Simulation summary

At the hybrid DFT (HSE06) level, Cr substituting for Co in CoSn2 in I4/mcm (1 in 8) shows a spin polarization around the Fermi energy of 14.84 %, a net spin magnetic moment per cell of 11.66 Bohr magnetons and a largest local magnetic moment (spin contribution) of 3.866 Bohr magnetons.
At the hybrid DFT (HSE06) level, Ag4Al5 in P-1 shows an electronic DOS in a window of about ±0.2 eV centered on the Fermi energy of 0.256 states/eV per atom.
According to PET-OMAD-S (machine-learned potential), Ba incorporated on the Sr sublattice (Ba_Sr) (14-fold site) in Sr₁₀Si₁₀O in C2/m, No. 12 (1 in 20) has a substitution energy E_sub of 0.87 eV.
According to AM05, Cd substituting for Pd (site 2 of 5) in MnPd14Ga in P4/mmm (1 in 28) (remark: doubtful) has a net spin magnetic moment per cell of 10.54 Bohr magnetons.